DFT results

[r²SCAN+rVV10] Ge0.625Rh0.375Se in #62, random-alloy phase (remark: The cell didn't keep the structure that is given, since its atoms moved up to 0.9 Å from their sites, so its values are those of a distorted form): average volume per atom = 20.1 Å3/atom
[r²SCAN+rVV10] trigonal ZrInS2 in #156: average volume per atom = 23.8 Å3/atom
[DFT (r2SCAN)] orthorhombic Ta4SiC2 in #63: average volume per atom = 13.4 Å3/atom
[r²SCAN+rVV10] VOSe in P3m1: average volume per atom = 15.6 Å3/atom